crystal & method & remark & BDE_298 [kJ/mol] \\
\hline
gas-phase reaction BMe → B + Me & CCSD(T)//PBE0-D3(BJ) & not checked against measurements & 376.1 \\
the gas-phase reaction SiCl(OiPr)3 → SiCl(OiPr)2 + OiPr & r2SCAN-D4//PBE0-D3(BJ) & not checked against measurements & 485.8 \\